Formula; Space group; Functional; Result
monoclinic Zn2Sr3As4; C2/m; r2SCAN+rVV10; "reflectivity (450 nm) 40 %; reflectivity (550 nm) 36 %; reflectivity (633 nm) 33 %; reflectivity (650 nm) 32 %"
monoclinic In2MnTl2Cl6; C2/m; r2SCAN+U+rVV10; "nearest-neighbour bond length d(Mn–Cl) 2.56 Å; nearest-neighbour bond length d(In–Cl) 2.96 Å; nearest-neighbour bond length d(Tl–Cl) 3.03 Å"